According to HSE06 hybrid DFT, In on Hf's site near the interface of amorphous HfO2 on amorphous InGaZn4O7 (1.1 Å into the amorphous HfO2 from interface 2, at a site bonded to 6 O) (remark: one site in one model) has a net spin polarization N↑ − N↓ in charge state -1 of 0.00 μB, a shortest bond distance from the In atom, to a neighbouring O, charge state -1 of 2.030 Å and an IAO-based partial atomic charge on In at total charge -1 of 1.11 e.
According to HSE06 hybrid DFT, the (V_O + H) complex near the interface of a Hf0.5Zr0.5O2/SiO2 stack on a Si(001) substrate (0.1 Å into the amorphous SiO2 from interface 2, the first interface of SiO2 with Hf0.5Zr0.5O2) (remark: one site in one model) has a net spin polarization N↑ − N↓ in charge state +1 of 0.00 μB, a shortest bond distance from the H atom, to a neighbouring Zr, charge state +1 of 1.972 Å and an IAO-based partial atomic charge on H at total charge +1 of -0.34 e.
According to HSE06 hybrid DFT, an O vacancy with added N near the interface of monoclinic HfO2(001) on amorphous SiO2 (at a depth of 0.8 Å in monoclinic HfO2 from interface 2) (remark: one site in one model) has a net spin polarization N↑ − N↓ in charge state -1 of 0.00 μB, a shortest bond distance from the N atom, to a neighbouring Hf, charge state -1 of 1.957 Å and an IAO-based partial atomic charge on N at total charge -1 of -0.87 e.
According to HSE06 hybrid DFT, Sb on Si's site near the interface of SiO2 on Si0.75Ge0.25(001) strained to Si (1.7 Å deep in the a-SiO2 layer measured from interface 1, bonded to 4 O) (remark: one site in one model) has a net spin polarization N↑ − N↓ in charge state -1 of 0.00 μB, a shortest bond distance from the Sb atom, to a neighbouring O, charge state -1 of 1.950 Å and an IAO-based partial atomic charge on Sb at total charge -1 of 1.55 e.